| crystal | symmetry | system | theory | remark | result |
|---|---|---|---|---|---|
| Au3 Zr2 | P4/nmm | - | r²SCAN | - | bulk modulus K 151 GPa |
| N2 Sc1 Zr1 | P4/mmm | (110) face | RPBE | - | DFT-RPBE H2O adsorption energy -0.32 eV |
| Ca1 Fe3 Mg4 O48 P16 | P-1 | - | r²SCAN+U | the magnetic order is undecided | magnetization M 0.1 μB per atom |
| Mg2 S3 Zn1 | Cmc2_1 | - | r²SCAN+rVV10 | - | calculated min. direct gap 3.68 eV |
| Ga1 Ge1 Na1 S4 | P2_1/c | - | the study of doping limits (r²SCAN+rVV10, against HSE06's band edges) | - | p-type dopability limit above the valence band edge 1.13 eV |
| ordered Mg0.5Hg0.5SiP2 | I-4 | against: GaP | G₀W₀@r²SCAN | - | calculated E_g^G₀W₀ 2.31 eV |
| Ba2 Br2 Te1 | P-3m1 | - | r²SCAN | - | magnetization M 0.0 μB per atom |
| P1 Sb1 Sr3 | P2_1/c | S substitutional on P (S_P) | a hydrogen-like model (on r²SCAN+rVV10's band mass) | a hydrogen-like estimate | deepest defect transition level measured from the nearer of the VBM and CBM (HSE06) 0.01 eV; E_C − E_D for S (HSE06) 0.01 eV |
| Al3 Zn1 Zr2 | R-3m | (12-32) face | r²SCAN | - | vacuum work function 3.9 eV |
| Zr2Te | C2/m | - | r²SCAN | - | mass per unit volume 6.80 g/cm3; decomposition energy ΔE_d (compound minus competing phases) 29 meV/atom; cohesive energy 5.26 eV/atom; density of states at the Fermi energy 0.55 per eV per atom |
| Ba1 Ge5 | Imma | - | r²SCAN | - | E_f -0.2 eV/atom |
| PbLu2O2 | I4/mmm | (105) surface | r²SCAN | - | surface energy 1.1 J/m2 |
| Ag6 Ca1 Ga2 | P4/mmm | (102) face | r²SCAN | - | NH3 adsorption energy ΔE_ads in the molecular state from r2SCAN -0.87 eV |
| CaCu5In | R-3m | - | r²SCAN | - | magnetization M 0.0 μB per atom |
| CuCr2O4 (copper chromite) | I4_1/amd | - | HSE | - | calculated min. direct gap 2.21 eV |
| B1 W3 | Cmcm | (041) face | r²SCAN | - | surface energy 3.3 J/m2 |
| In4 Pd15 Tm1 | P4/mmm | - | r²SCAN | - | E_f -0.6 eV/atom |
| C5 Ni2 U4 | Pmmm | - | r²SCAN | - | mass per unit volume 12.49 g/cm3; decomposition energy ΔE_d (compound minus competing phases) 30 meV/atom; cohesive energy 6.54 eV/atom; density of states at the Fermi energy 0.60 per eV per atom |
| Cd3SiO5 (tricadmium silicate) | P4/nmm | - | r²SCAN | - | rigidity modulus 45 GPa; E 121 GPa |
| Pb15 Sb1 Se16 | Im-3m | - | r²SCAN+rVV10 | - | E_f -0.6 eV/atom |
| LaCuOTe (lanthanum copper oxytelluride) | P4/nmm | - | HSEsol | - | magnetization M 0.0 μB per atom |
| monoclinic tricobalt tetraselenide | - | - | r²SCAN | - | rigidity modulus 50 GPa; E 125 GPa |
| Se1 Zr2 | Pnnm | - | r²SCAN+rVV10 | - | E_f -1.1 eV/atom |
| olivine-type Mg2SiS4 | - | - | r²SCAN | - | electron density-of-states effective mass 0.54 m_e; DOS effective mass m_d* for holes 1.12 m_e; minimum CB to CB+1 separation ΔE_min around the CBM 0.56 eV; effective electron mass m_n* in the direction of lowest mass 0.34 m_e; electron effective mass in the heaviest direction 1.26 m_e; energy separation between the CBM and the opposite-spin conduction band edge 0.00 eV |
| Cu15 Ni2 Y2 | C2/m | - | r²SCAN | - | rigidity modulus 60 GPa; E 157 GPa |
| Br6 Hf1 Mn1 | P-31c | - | r²SCAN+rVV10 | - | magnetization M 0.0 μB per atom |
| Ag1 Ga1 Se3 Zn1 | Cm | - | r²SCAN | - | average volume per atom 24 Å³ per atom |
| Co1 Si1 V6 | Pm-3 | - | r²SCAN | - | maximum atomic magnetic moment μ_max 0.78 μB; magnetization 0.00 T; absolute spin polarisation at the Fermi level 0.00 %; energy of the lowest non-ferromagnetic order relative to the ferromagnetic state -6.6 meV per magnetic atom |
| C6N4 (tetracyanoethylene) | P2_1/c | - | DD-RSH-CAM | - | calculated E_gap 4.6 eV |
| N3 Y1 Zr2 | P-3m1 | - | r²SCAN | - | mass per unit volume 6.79 g/cm3; decomposition energy ΔE_d (compound minus competing phases) 9 meV/atom; cohesive energy 6.94 eV/atom; density of states at the Fermi energy 0.26 per eV per atom |
| α-bismuth tetratitanate | - | Sb substitutional on Ti (Sb_Ti) | r²SCAN, against HSE06's band edges | - | donor level below the CBM 0.26 eV; acceptor transition level relative to the valence band maximum 3.33 eV; ionisation energy of the defect's deepest level with respect to the closer band edge 0.26 eV |
| Ge2 Se6 Si1 | I-42d | - | r²SCAN+rVV10 | - | rigidity modulus 15 GPa; E 38 GPa |